{"formula": "K2CdGeS4", "sg": "C2", "xc": "DD-RSH-CAM", "calculated band gap [eV]": 4.23}
{"formula": "BaHfSb2", "sg": "R-3m", "xc": "DFT (LDA)", "electronic density of states near the Fermi level (within about 0.2 eV) [states/eV per atom]": 0.234, "mean Fermi speed [10⁵ m/s]": 6.252}